DFT results

the Li-Mg compound Li5Mg3 (space group Cmmm) was studied in MEAM (force field) (remark: doubtful: the cell and its end members may not have kept one structure), where its ΔH_mix from the P63/mmc end members Mg and Li equals -39.19 meV per atom.